Relaxed structures from a DFT study of W on Si's site at the Si core of the Frank partial of vacancy type in SiC (P63mc)

They can include metastable forms and reference structures, such as a clean host or a free molecule. Learned potentials proposed many of the starting structures, and made any amorphous part.

The defect in the dipole's cell (C360Si359W, charge -1, net moment 1 μB), relaxed in r2SCAN:
720
Lattice="15.9459 -19.0004 0.0069 16.0182 19.0004 0.1043 0 0 12.3107" pbc="T T T"
C 14.191 -6.49 0.045
Si 24.797 -8.021 0.066
C 19.475 -6.545 0.06
Si 15.977 -5.93 0.059
Si 21.23 -5.858 0.062
C 16.021 -4.06 0.088
C 21.237 -3.997 0.069
C 10.704 -3.711 0.062
Si 17.786 -3.437 0.088
Si 12.543 -3.337 0.092
C 17.855 -1.565 0.114
Si 16.119 -0.934 0.133
C 21.181 0.913 0.145
Si 19.483 1.55 0.143
C 8.987 2.868 0.115
C 14.284 3.413 0.146
C 19.476 3.421 0.123
Si 10.73 3.752 0.145
Si 21.246 3.961 0.116
Si 16.025 4.058 0.131
C 10.688 5.611 0.11
Si 7.121 5.753 0.064
C 21.277 5.83 0.102
C 16.007 5.933 0.109
Si 12.457 6.383 0.11
Si 17.77 6.569 0.102
C 7.13 7.661 0.062
C 12.467 8.262 0.092
C 17.767 8.462 0.086
Si 10.659 8.695 0.084
Si 15.991 9.08 0.087
C 10.662 10.577 0.068
C 12.682 -1.511 0.169
Si 10.973 -0.868 0.222
C 16.104 0.932 0.155
Si 14.375 1.552 0.183
C 11.035 0.92 0.28
Si 9.217 1.026 0.39
Si 6.358 0.229 1.225
C 7.996 -3.323 1.408
Si 4.46 -2.308 1.426
C 4.499 -0.358 1.354
Si 0.809 0.326 1.447
C 16.801 -16.749 1.485
C 18.627 -14.196 1.525
C 13.254 -14.024 1.517
Si 15.046 -13.479 1.523
Si 20.413 -13.513 1.549
C 15.05 -11.564 1.546
C 9.73 -11.118 1.527
Si 13.288 -10.827 1.541
C 7.945 -8.4 1.507
Si 11.512 -8.154 1.541
C 6.165 -5.682 1.481
Si 7.969 -5.231 1.466
C 2.634 -2.904 1.457
W 24.032 -0.596 1.544
C 6.353 2.287 1.481
Si 2.676 2.881 1.478
C 20.406 -11.584 1.573
Si 18.612 -10.992 1.562
C 18.598 -9.093 1.577
C 13.265 -8.934 1.555
C 23.924 -8.736 1.6
Si 16.83 -8.455 1.574
Si 22.119 -8.291 1.591
C 16.84 -6.566 1.595
C 22.114 -6.423 1.601
C 11.515 -6.27 1.556
Si 18.606 -5.933 1.602
Si 13.335 -5.834 1.586
Si 23.859 -5.671 1.599
C 18.638 -4.062 1.622
C 13.39 -3.985 1.626
C 23.823 -3.845 1.594
Si 15.175 -3.418 1.633
Si 20.391 -3.398 1.619
Si 9.814 -3.013 1.604
C 29.119 -2.924 1.592
Si 25.41 -2.796 1.582
C 20.477 -1.54 1.643
C 30.927 -0.3 1.576
Si 27.389 0.578 1.609
C 27.424 2.55 1.598
Si 29.228 3.05 1.601
Si 8.038 3.313 1.628
C 22.105 3.289 1.647
Si 23.885 3.733 1.609
C 8.032 5.224 1.615
C 23.937 5.599 1.616
C 18.638 5.929 1.643
Si 25.754 5.977 1.621
Si 9.778 6.107 1.64
Si 15.123 6.541 1.646
Si 20.418 6.491 1.635
C 9.798 7.991 1.625
Si 7.983 8.386 1.603
C 15.121 8.428 1.629
C 20.418 8.379 1.621
Si 23.995 8.706 1.618
Si 13.327 8.953 1.627
Si 18.657 9.071 1.622
C 13.316 10.853 1.61
C 18.643 10.971 1.608
Si 11.507 11.323 1.604
Si 22.203 11.405 1.605
Si 16.86 11.633 1.607
C 11.493 13.242 1.595
C 16.845 13.555 1.593
Si 13.218 14.102 1.594
Si 18.641 14.17 1.584
Si 14.982 16.759 1.578
C 15.264 -1.554 1.672
Si 13.54 -0.914 1.704
Si 18.716 -0.936 1.656
C 13.555 0.928 1.734
C 18.661 0.926 1.689
Si 22.124 1.409 1.69
Si 16.936 1.561 1.693
C 11.673 3.325 1.695
C 16.884 3.44 1.671
Si 13.404 3.995 1.681
Si 18.634 4.052 1.662
C 13.368 5.847 1.652
C 9.944 -1.18 1.791
C 25.613 0.35 1.796
Si 11.819 1.51 1.793
C 8.76 -0.07 2.04
C 7.282 -0.564 2.61
Si 7.18 -2.515 2.902
Si 3.576 0.306 2.928
C 14.073 -16.682 3.035
Si 15.895 -16.091 3.033
Si 8.846 -7.86 3.045
C 8.83 -5.958 3.022
Si 5.313 -4.953 3.013
C 5.347 -3.007 2.974
C 1.736 -0.324 2.974
C 3.597 2.239 3.008
Si 5.41 2.911 3.029
C 15.928 -14.166 3.058
Si 17.723 -13.551 3.068
Si 12.39 -13.301 3.06
C 17.723 -11.633 3.094
C 12.387 -11.387 3.077
Si 15.948 -10.966 3.09
Si 21.268 -10.877 3.119
Si 10.637 -10.581 3.067
C 15.936 -9.072 3.107
C 21.253 -8.99 3.125
C 10.599 -8.687 3.074
Si 14.177 -8.368 3.1
Si 19.474 -8.428 3.121
Si 24.797 -8.018 3.136
C 14.191 -6.49 3.122
C 19.477 -6.542 3.139
C 24.796 -6.145 3.132
Si 15.977 -5.929 3.137
Si 21.233 -5.852 3.142
Si 10.657 -5.577 3.094
Si 26.507 -5.209 3.125
C 10.704 -3.711 3.139
Si 22.983 -3.282 3.137
C 26.467 -3.266 3.111
Si 28.169 -2.312 3.128
C 28.176 -0.253 3.148
Si 30.022 0.361 3.136
C 24.722 3.048 3.144
Si 26.568 3.31 3.145
C 5.389 4.875 3.08
Si 7.121 5.754 3.141
C 7.13 7.661 3.139
C 10.661 10.579 3.142
C 21.306 10.836 3.146
C 15.975 10.984 3.149
Si 14.175 11.562 3.146
Si 19.54 11.58 3.144
C 14.15 13.501 3.133
C 19.53 13.502 3.126
Si 15.932 14.19 3.13
C 15.913 16.118 3.116
Si 17.735 16.751 3.1
C 16.022 -4.06 3.166
C 21.243 -3.989 3.159
Si 17.787 -3.437 3.167
Si 12.542 -3.338 3.169
C 17.857 -1.565 3.195
C 12.681 -1.512 3.246
C 23.091 -1.399 3.242
Si 16.12 -0.934 3.211
Si 21.31 -0.904 3.219
C 16.106 0.931 3.236
Si 24.574 1.207 3.235
Si 19.519 1.548 3.226
C 8.986 2.868 3.192
C 14.285 3.413 3.224
C 19.486 3.418 3.198
Si 10.73 3.752 3.222
Si 21.259 3.947 3.186
Si 16.026 4.058 3.209
C 26.611 5.235 3.159
C 10.688 5.612 3.187
C 21.282 5.821 3.168
C 16.007 5.933 3.187
Si 23.081 6.3 3.154
Si 12.456 6.384 3.187
Si 17.77 6.568 3.179
C 23.079 8.183 3.155
C 12.466 8.263 3.169
C 17.767 8.462 3.163
Si 10.659 8.697 3.161
Si 21.325 8.941 3.156
Si 15.991 9.081 3.164
Si 10.973 -0.868 3.3
C 21.238 0.921 3.255
Si 14.376 1.552 3.262
C 11.035 0.92 3.358
Si 9.217 1.026 3.468
Si 6.357 0.229 4.303
C 4.499 -0.358 4.432
Si 7.969 -5.231 4.543
C 7.996 -3.323 4.486
C 2.634 -2.904 4.535
Si 4.46 -2.308 4.504
Si 0.814 0.325 4.531
C 16.801 -16.75 4.566
C 18.627 -14.197 4.603
C 13.246 -14.036 4.595
Si 15.042 -13.486 4.601
Si 20.413 -13.514 4.627
C 15.048 -11.568 4.624
C 9.734 -11.109 4.605
Si 18.612 -10.992 4.639
Si 13.289 -10.825 4.619
C 13.266 -8.933 4.633
C 7.945 -8.398 4.583
Si 11.512 -8.154 4.618
C 11.515 -6.27 4.633
C 6.164 -5.681 4.558
C 6.353 2.287 4.559
Si 2.676 2.881 4.557
C 20.406 -11.584 4.65
C 18.598 -9.093 4.655
C 23.925 -8.736 4.674
Si 16.829 -8.455 4.652
Si 22.118 -8.296 4.668
C 16.839 -6.567 4.673
C 22.115 -6.43 4.678
Si 18.605 -5.934 4.68
Si 13.334 -5.834 4.664
Si 23.863 -5.695 4.673
C 18.635 -4.065 4.703
C 13.39 -3.985 4.704
C 23.84 -3.879 4.674
Si 15.174 -3.418 4.71
Si 20.385 -3.4 4.702
Si 9.813 -3.014 4.681
Si 25.489 -2.951 4.673
C 29.119 -2.928 4.668
C 15.263 -1.554 4.749
C 20.45 -1.546 4.744
Si 24.217 -1.081 4.712
Si 18.705 -0.935 4.742
C 30.939 -0.303 4.665
C 25.362 0.423 4.723
Si 27.254 0.521 4.678
C 27.394 2.518 4.683
Si 29.209 3.028 4.682
Si 8.038 3.313 4.706
C 22.103 3.341 4.731
C 16.888 3.44 4.748
Si 23.889 3.772 4.691
Si 18.64 4.05 4.737
C 8.032 5.224 4.692
C 23.942 5.626 4.69
C 13.368 5.847 4.729
C 18.64 5.927 4.718
Si 25.76 5.99 4.698
Si 9.778 6.106 4.718
Si 15.123 6.541 4.723
Si 20.421 6.488 4.707
C 9.799 7.991 4.702
Si 7.984 8.385 4.679
C 15.121 8.428 4.706
C 20.42 8.377 4.695
Si 23.996 8.708 4.694
Si 13.327 8.952 4.705
Si 18.658 9.07 4.698
C 13.316 10.853 4.687
C 18.644 10.971 4.685
Si 11.506 11.322 4.675
Si 22.203 11.406 4.682
Si 16.86 11.632 4.684
C 11.49 13.242 4.66
C 16.844 13.555 4.671
Si 13.218 14.1 4.669
Si 18.641 14.17 4.662
Si 14.984 16.757 4.657
Si 13.539 -0.915 4.782
C 13.554 0.928 4.812
C 18.674 0.928 4.765
Si 22.196 1.479 4.796
Si 16.944 1.562 4.77
C 11.673 3.325 4.772
Si 13.404 3.995 4.758
C 9.943 -1.18 4.868
Si 11.818 1.51 4.87
C 8.759 -0.07 5.118
C 7.282 -0.564 5.688
Si 7.18 -2.515 5.98
Si 3.576 0.305 6.008
C 14.061 -16.692 6.113
Si 15.887 -16.097 6.11
C 15.924 -14.171 6.136
Si 17.721 -13.553 6.146
Si 12.389 -13.301 6.137
Si 10.639 -10.577 6.146
Si 8.846 -7.859 6.122
C 8.83 -5.957 6.099
Si 5.313 -4.954 6.09
C 5.347 -3.008 6.052
C 1.737 -0.325 6.056
C 3.596 2.238 6.087
Si 5.41 2.91 6.107
C 17.722 -11.635 6.172
C 12.388 -11.387 6.155
Si 15.946 -10.968 6.168
Si 21.268 -10.879 6.197
C 15.935 -9.074 6.185
C 21.253 -8.993 6.202
C 10.6 -8.684 6.152
Si 14.177 -8.368 6.179
Si 19.473 -8.431 6.199
Si 24.799 -8.03 6.215
C 14.19 -6.49 6.201
C 19.478 -6.545 6.217
C 24.8 -6.161 6.211
Si 15.976 -5.93 6.215
Si 21.234 -5.86 6.219
Si 10.657 -5.577 6.172
Si 26.521 -5.248 6.213
C 16.019 -4.061 6.244
C 21.247 -3.998 6.234
C 10.703 -3.712 6.216
Si 17.783 -3.437 6.245
Si 12.541 -3.338 6.247
Si 22.988 -3.311 6.218
C 26.496 -3.321 6.212
Si 28.172 -2.328 6.209
C 23.142 -1.42 6.236
C 28.12 -0.273 6.208
Si 29.992 0.353 6.204
Si 24.511 1.248 6.16
C 24.713 3.087 6.226
Si 26.556 3.315 6.225
C 5.389 4.875 6.158
C 26.611 5.242 6.236
Si 7.121 5.753 6.219
C 21.28 5.836 6.249
Si 23.079 6.312 6.231
C 7.13 7.66 6.217
C 23.079 8.191 6.232
C 12.468 8.261 6.247
C 17.768 8.462 6.24
Si 10.661 8.693 6.238
Si 21.324 8.944 6.232
Si 15.992 9.08 6.241
C 10.664 10.575 6.218
C 21.305 10.838 6.223
C 15.975 10.983 6.226
Si 14.174 11.559 6.224
Si 19.54 11.58 6.221
C 14.149 13.498 6.211
C 19.53 13.502 6.204
Si 15.931 14.188 6.208
C 15.912 16.116 6.196
Si 17.735 16.749 6.178
C 17.847 -1.566 6.275
C 12.679 -1.512 6.323
Si 16.114 -0.934 6.29
Si 21.343 -0.909 6.27
C 16.106 0.931 6.31
C 21.267 0.916 6.329
Si 19.534 1.544 6.302
Si 14.376 1.552 6.338
C 8.986 2.868 6.27
C 14.285 3.413 6.3
C 19.49 3.418 6.276
Si 10.73 3.752 6.3
Si 21.255 3.967 6.266
Si 16.026 4.058 6.284
C 10.688 5.611 6.264
C 16.007 5.933 6.263
Si 12.457 6.382 6.265
Si 17.771 6.568 6.255
Si 10.972 -0.868 6.377
C 11.034 0.92 6.434
Si 9.216 1.026 6.545
Si 6.358 0.228 7.381
C 4.5 -0.359 7.51
C 16.795 -16.753 7.643
C 6.164 -5.682 7.636
Si 7.968 -5.231 7.621
C 7.996 -3.323 7.563
C 2.633 -2.905 7.613
Si 4.46 -2.309 7.582
Si 0.804 0.323 7.607
C 6.353 2.287 7.636
Si 2.673 2.879 7.634
C 18.625 -14.199 7.681
C 13.242 -14.039 7.673
Si 15.038 -13.489 7.679
Si 20.412 -13.515 7.704
C 15.046 -11.57 7.702
C 20.405 -11.585 7.728
C 9.734 -11.106 7.682
Si 18.611 -10.994 7.717
Si 13.288 -10.826 7.697
C 18.598 -9.095 7.732
C 13.265 -8.934 7.711
Si 16.829 -8.456 7.729
C 7.945 -8.396 7.662
Si 22.119 -8.301 7.746
Si 11.512 -8.153 7.697
C 11.514 -6.27 7.711
Si 13.333 -5.835 7.741
C 29.119 -2.933 7.75
Si 24.22 -1.095 7.738
C 30.917 -0.307 7.738
C 25.316 0.437 7.688
Si 27.218 0.517 7.731
C 11.497 13.223 7.748
C 16.843 13.554 7.749
Si 13.219 14.093 7.75
Si 18.64 14.17 7.74
Si 14.98 16.754 7.735
C 23.926 -8.742 7.753
C 16.839 -6.568 7.75
C 22.116 -6.436 7.756
Si 18.606 -5.935 7.757
Si 23.867 -5.709 7.753
C 18.636 -4.064 7.778
C 13.388 -3.985 7.782
C 23.844 -3.895 7.752
Si 15.171 -3.418 7.787
Si 20.387 -3.402 7.775
Si 9.813 -3.014 7.759
Si 25.493 -2.968 7.752
C 15.256 -1.554 7.826
C 20.467 -1.545 7.797
Si 18.712 -0.937 7.809
C 18.674 0.927 7.835
Si 16.943 1.562 7.842
C 27.382 2.515 7.758
Si 29.199 3.023 7.759
Si 8.038 3.313 7.784
C 11.673 3.325 7.849
C 22.094 3.35 7.811
C 16.886 3.44 7.823
Si 23.881 3.787 7.765
Si 13.404 3.994 7.835
Si 18.637 4.051 7.811
C 8.032 5.224 7.77
C 23.937 5.637 7.769
C 13.369 5.846 7.807
C 18.639 5.929 7.795
Si 25.758 5.993 7.775
Si 9.779 6.106 7.796
Si 15.125 6.54 7.8
Si 20.417 6.499 7.784
C 9.8 7.989 7.78
Si 7.985 8.382 7.758
C 15.123 8.426 7.783
C 20.418 8.384 7.774
Si 23.995 8.711 7.773
Si 13.33 8.948 7.782
Si 18.657 9.072 7.776
C 13.32 10.847 7.765
C 18.642 10.972 7.763
Si 11.51 11.309 7.758
Si 22.202 11.406 7.76
Si 16.859 11.632 7.762
C 9.944 -1.18 7.946
Si 13.535 -0.914 7.859
C 13.552 0.928 7.887
Si 11.817 1.51 7.947
Si 22.186 1.491 7.899
C 8.759 -0.07 8.196
C 7.282 -0.564 8.766
C 5.347 -3.008 9.13
Si 7.18 -2.515 9.058
C 1.734 -0.326 9.13
Si 3.575 0.305 9.084
Si 24.485 1.249 9.144
C 14.054 -16.694 9.189
Si 15.883 -16.099 9.187
C 15.921 -14.173 9.214
Si 17.719 -13.555 9.223
Si 12.385 -13.305 9.215
C 17.721 -11.636 9.25
C 12.386 -11.389 9.232
Si 15.945 -10.97 9.245
Si 10.637 -10.579 9.224
C 10.599 -8.685 9.231
Si 8.845 -7.859 9.201
C 8.83 -5.958 9.178
Si 10.657 -5.577 9.25
Si 5.313 -4.954 9.168
C 3.596 2.238 9.163
Si 5.41 2.91 9.185
C 5.389 4.874 9.236
Si 21.268 -10.88 9.275
C 15.935 -9.075 9.262
C 21.253 -8.994 9.28
Si 14.176 -8.369 9.257
Si 19.473 -8.432 9.276
Si 24.8 -8.035 9.295
C 14.19 -6.491 9.278
C 19.477 -6.546 9.293
C 24.802 -6.169 9.291
Si 15.976 -5.93 9.292
Si 21.233 -5.863 9.296
Si 26.521 -5.256 9.295
C 16.018 -4.061 9.32
C 21.244 -4.001 9.307
C 10.703 -3.712 9.295
Si 17.781 -3.437 9.319
Si 12.542 -3.338 9.325
Si 22.985 -3.319 9.287
C 26.496 -3.331 9.288
Si 28.164 -2.33 9.288
C 17.844 -1.566 9.341
C 23.133 -1.427 9.25
Si 21.335 -0.915 9.332
C 28.082 -0.274 9.281
Si 29.975 0.352 9.278
C 8.987 2.868 9.348
C 24.701 3.081 9.294
Si 26.547 3.31 9.301
Si 21.24 3.983 9.34
C 26.606 5.237 9.312
C 10.688 5.611 9.342
Si 7.121 5.753 9.297
C 21.274 5.846 9.325
C 16.007 5.933 9.341
Si 23.076 6.315 9.311
Si 12.458 6.382 9.343
Si 17.771 6.569 9.333
C 7.131 7.66 9.295
C 23.078 8.193 9.311
C 12.469 8.26 9.325
C 17.769 8.462 9.318
Si 10.662 8.692 9.317
Si 21.323 8.944 9.312
Si 15.992 9.08 9.319
C 10.666 10.572 9.301
C 21.304 10.838 9.302
C 15.975 10.983 9.305
Si 14.174 11.558 9.303
Si 19.539 11.58 9.299
C 14.148 13.498 9.292
C 19.53 13.502 9.282
Si 15.93 14.188 9.286
C 15.911 16.116 9.273
Si 17.734 16.749 9.256
C 12.68 -1.512 9.402
Si 16.112 -0.934 9.361
C 16.102 0.931 9.382
C 21.236 0.913 9.399
Si 19.512 1.547 9.376
Si 14.373 1.553 9.413
C 14.284 3.414 9.377
C 19.48 3.421 9.352
Si 10.73 3.752 9.377
Si 16.025 4.058 9.361
Si 10.972 -0.868 9.455
C 11.034 0.92 9.513
Si 9.216 1.026 9.623
Si 6.358 0.229 10.458
C 7.996 -3.323 10.641
C 4.499 -0.359 10.587
C 16.798 -16.752 10.718
C 7.944 -8.398 10.741
C 6.164 -5.682 10.714
Si 7.969 -5.231 10.699
C 2.634 -2.905 10.69
Si 4.46 -2.309 10.659
Si 0.806 0.324 10.679
C 25.264 0.433 10.726
C 6.353 2.287 10.714
Si 2.674 2.879 10.711
C 18.626 -14.198 10.758
C 13.239 -14.042 10.75
Si 15.036 -13.49 10.757
Si 20.412 -13.514 10.782
C 15.045 -11.571 10.78
C 20.405 -11.585 10.806
C 9.732 -11.112 10.76
Si 18.611 -10.993 10.794
Si 13.286 -10.828 10.775
C 18.598 -9.095 10.81
C 13.265 -8.935 10.789
C 23.926 -8.739 10.834
Si 16.829 -8.456 10.806
Si 22.118 -8.3 10.824
Si 11.512 -8.154 10.775
C 16.838 -6.568 10.827
C 22.114 -6.435 10.833
C 11.515 -6.271 10.789
Si 18.604 -5.936 10.834
Si 13.334 -5.834 10.819
Si 23.865 -5.709 10.83
C 23.842 -3.9 10.824
Si 20.38 -3.406 10.847
Si 9.814 -3.013 10.837
Si 25.49 -2.972 10.825
C 29.115 -2.927 10.829
C 20.439 -1.552 10.85
Si 24.2 -1.12 10.756
C 30.921 -0.305 10.806
Si 27.19 0.526 10.814
C 27.374 2.508 10.833
Si 29.195 3.02 10.836
Si 23.868 3.776 10.838
C 8.032 5.224 10.848
C 23.934 5.628 10.846
Si 7.985 8.384 10.837
C 13.317 10.851 10.844
C 18.643 10.971 10.841
Si 11.507 11.317 10.842
Si 22.202 11.405 10.839
Si 16.859 11.632 10.841
C 11.49 13.236 10.837
C 16.844 13.554 10.826
Si 13.216 14.098 10.83
Si 18.641 14.17 10.818
Si 14.979 16.756 10.812
C 18.63 -4.067 10.852
C 13.389 -3.985 10.859
Si 15.174 -3.418 10.865
C 15.263 -1.553 10.904
Si 13.539 -0.914 10.937
Si 18.696 -0.935 10.877
C 18.652 0.929 10.907
Si 16.93 1.563 10.918
Si 8.038 3.312 10.862
C 11.673 3.325 10.927
C 16.883 3.441 10.902
C 22.072 3.366 10.877
Si 13.404 3.994 10.914
Si 18.634 4.053 10.891
C 13.369 5.846 10.885
C 18.638 5.929 10.875
Si 25.754 5.985 10.854
Si 9.778 6.106 10.874
Si 15.124 6.54 10.878
Si 20.418 6.494 10.868
C 9.799 7.99 10.858
C 15.122 8.427 10.862
C 20.419 8.38 10.855
Si 23.995 8.708 10.852
Si 13.328 8.951 10.86
Si 18.657 9.071 10.855
C 9.944 -1.18 11.024
C 13.555 0.928 10.966
Si 11.819 1.51 11.025
Si 22.101 1.509 10.953
C 8.759 -0.07 11.274
C 7.282 -0.564 11.844
Si 7.18 -2.515 12.136
Si 24.246 1.256 12.072
Si 5.313 -4.954 12.246
C 5.347 -3.008 12.207
C 23.072 -1.447 12.213
C 1.734 -0.324 12.206
Si 3.575 0.305 12.161
C 3.596 2.239 12.24
C 14.067 -16.685 12.263
Si 15.891 -16.094 12.263
C 15.926 -14.168 12.29
Si 17.722 -13.552 12.3
Si 12.381 -13.309 12.293
C 17.722 -11.634 12.327
C 12.383 -11.393 12.31
Si 15.947 -10.967 12.322
Si 10.635 -10.582 12.302
C 15.936 -9.073 12.339
C 10.599 -8.687 12.308
Si 14.177 -8.368 12.333
Si 8.846 -7.86 12.279
C 8.83 -5.958 12.256
Si 10.657 -5.577 12.327
C 28.122 -0.253 12.349
Si 30 0.36 12.345
Si 5.41 2.91 12.262
C 5.389 4.875 12.313
C 15.912 16.118 12.35
Si 17.735 16.75 12.332
Si 21.268 -10.878 12.353
C 21.252 -8.991 12.359
Si 19.473 -8.43 12.354
C 24.796 -6.15 12.376
Si 26.509 -5.219 12.384
Si 22.978 -3.304 12.354
C 26.472 -3.282 12.381
Si 28.16 -2.317 12.369
Si 21.298 -0.911 12.376
C 24.69 3.035 12.367
Si 26.54 3.286 12.375
C 26.599 5.22 12.39
Si 23.078 6.3 12.394
C 23.079 8.183 12.391
Si 21.324 8.941 12.391
C 21.305 10.836 12.38
C 15.974 10.983 12.382
Si 14.174 11.561 12.38
Si 19.54 11.58 12.377
C 14.15 13.5 12.368
C 19.53 13.502 12.36
Si 15.931 14.189 12.363
